{"formula": "gaseous aluminium trifluoride (AlF3)", "case": "F atom (bonded to Al; one of 3 alike), molecule in vacuo", "xc": "r²SCAN ΔSCF on r²SCAN+rVV10 geometries", "remark": "its lab check passed, but lacked some of these elements", "fluorine 1s ionisation energy referred to the vacuum level and calibrated against one measured line [eV]": 693.13, "F 1s core-level shift with respect to H-bound F in gaseous HF [eV]": -1.17, "F 1s binding-energy shift excluding final-state relaxation, relative to F bound to H in gaseous HF [eV]": -0.10, "final-state term of ΔBE(F 1s) vs. gas-phase HF (reference F bonded to H) [eV]": -1.07}